Calculated properties

Compound & Symmetry & System & Functional & Remark & Nb-rich equilibrium activation enthalpy of diffusion via V_Nb, with its most stable site as the zero of energy [eV] & Q (V_Nb mechanism, equilibrium, N-rich, from the most stable site) [eV] \\
\hline
Nb4N3 & I4/mmm & dissolved Re, rich limits set by the pure elements or spontaneous vacancies, ignoring other compounds & optB86b-vdW on r2SCAN geometries & the same calculation in r2SCAN missed its lab check & 5.47 & 3.46 \\
NbN & P-6m2 & Zr dissolved, chemical potentials bounded by the elemental phases or spontaneous vacancy formation, competing compounds not considered & r2SCAN & this method missed its lab check & 6.39 & 3.73 \\